DFT results

transition-state theory on rev-vdW-DF2//r2SCAN+rVV10 (no better than guessing on published processes) gives the initial uptake of AlCl3 after the inhibitor (dimethylamino)trimethylsilane (100 Pa; a layer with a one-molecule gap in each cell wherever it stays) on pristine Ru(0001) compared to a-SiO₂ with a surface OH density of 4.1 per nm² (p_precursor = 10 Pa) (remark: this method missed its lab check on sticking probabilities; first steps on ideal surfaces, not a film's selectivity; one patch of a glass that a learned potential made; the reference surface relaxed to a lower form; the slab has a lower form; this approach missed its lab check on selectivity; uptake on Ru(0001) may be too high; uptake on SiO2 may be too high) a log10[uptake rate on Ru(0001) / uptake rate on SiO₂] at 150 °C of 0.0 and a log10[uptake rate on Ru(0001) / uptake rate on SiO₂] at 250 °C of 0.0.